HgI₄ (space group C222)
functional: r2SCAN+rVV10, from the optical spectrum
Drude plasma frequency: 3.88 eV

ScMgP₈ (space group P-1)
functional: GGA-PBEsol
mass density: 2.76 g cm⁻³
DOS at the Fermi level: 0.20 per eV per atom

Tl₂BaTe₂O₈ (space group R-3m)
functional: PBE, averaged at 300 K
mean hole effective mass m_h*: 4.65 m₀

Mg₂TeO₄F₂ (space group C2/m)
functional: HSE
computed energy gap: 3.67 eV

LiSrAs (space group Pnma)
functional: r2SCAN with spin-orbit coupling
r2SCAN valence-band split-off energy: 0.269 eV
spin splitting at the top of the valence band with the r2SCAN meta-GGA: 0.000 meV
valence-band-edge Rashba constant calculated with r²SCAN: 0.00 eV Å
r2SCAN spin splitting at the conduction band minimum: 0.000 meV
Rashba parameter at the conduction band minimum (r2SCAN): 0.00 eV Å

alpha-LiFeO2-type lithium indate
functional: GGA-PBE
formation energy: -1.70 eV/atom

SrPdCl₆ (space group R-3m)
functional: r2SCAN+rVV10
net spin moment: 0.00 μB per atom

Y₂CBr₂ (space group R-3m)
functional: r2SCAN with independent particles and rev-vdW-DF2's gap, where absorption reaches 1 per μm
remark: by direct transitions alone, 0.05 eV above the indirect gap
photon energy at which the absorption coefficient reaches 1 μm⁻¹: 0.88 eV